low-density amorphous InGaZnO₄ (4.75 g/cm³), O atom (neighbours Zn at 2.01 Å (which has 4 O), Ga at 2.02 Å (3 O), In at 2.21 Å (5 O), In at 2.21 Å (4 O); 2.51 Å from the defect) at an O vacancy (charge 0; the missing O was bonded to 2 In and 1 Ga; nearest metals Ga at 1.4 Å, In at 1.7 Å, In at 2.3 Å, Ga at 3.3 Å and Zn at 3.8 Å), 1 eV broadening, energy scale calibrated to ZnO's measured peak | r²SCAN with half a core hole (remark: not checked against measurements; a learned potential made the glass) | peak cross-section of the O K-edge absorption (1st of 2 peaks) 1.06 Mb | peak cross-section of the O K-edge absorption (2nd of 2 peaks) 0.51 Mb
amorphous In-Ga-Zn oxide (In:Ga:Zn = 1:2:1), Ga atom (bonded to 4 O; 3.30 Å from the defect) at an O vacancy holding one H (charge -1; as H on metal; the missing O was bonded to 1 In, 1 Ga and 1 Zn; nearest metals In at 1.6 Å, Zn at 1.9 Å, Ga at 2.1 Å, Ga at 3.1 Å and Ga at 3.3 Å) | LAK on r²SCAN geometries (remark: such values missed their lab check; a learned potential made the glass; it may ionize in a larger cell; metals trap two of the electrons, and in HSE06 such forms are almost never as stable as charge +1; includes a lasting rearrangement of the glass; the sign means little, as η is near 1) | quadrupole coupling C_Q of ⁷¹Ga -8.1 MHz